Calculated properties

We ran DFT (PBEsol) on a sheet of SnSSe (remark: doubtful) and found that its E_vac − E_VBM is 6.31 eV.
When the (11-20) surface of trigonal CaAl₂Si₂ (No. 164) (8.3 Å thick) is calculated with PBEsol+D3, the E_vac − E_VBM is 3.89 eV.
When the (100) surface of tetragonal ordered Zr₀.₅Ti₀.₅O₂ (No. 119) (7.8 Å thick) is calculated with HSE06 hybrid DFT, the E_vac − E_VBM is 7.83 eV.
When the (001) surface of TlCl (Fm-3m) (6.5 Å film) is calculated with DFT (PBEsol), the E_vac − E_VBM is 5.69 eV.